r2SCAN meta-GGA gives Ti₂PbO₆ [#12] a conduction-band effective mass at 22° from the c axis of 0.42 m_0, a m_e* along b of 0.95 m_0 and a conduction-band effective mass 22° off the bc-plane normal of 1.3 m_0.
r2SCAN+rVV10 gives POCl2F [P21/c] a m_e* along b of 0.91 m_0, a m_e* (9° from [101]) of 1.0 m_0 and a m_e* (7° from [10−1]) of 1.1 m_0.